Calculated properties

r²SCAN on HSE06 geometries predicts that a N–B defect pair (N<sub>B</sub>–B<sub>N</sub>) in h-boron nitride (at the measured lattice, charge -1, spin 1/2, about C1 symmetry, nucleus: B with 2 N at 1.38 to 1.47 Å and 1 B at 1.60 Å, 1.6 Å from the atom with the most spin) (remark: this charge is never the stable one; in a test radical the isotropic part was over 25% off the all-electron value) has an isotropic ¹¹B hyperfine coupling a of 8.74 MHz and an axial ¹¹B hyperfine coupling b (A∥ = a + 2b) of 17.0 MHz.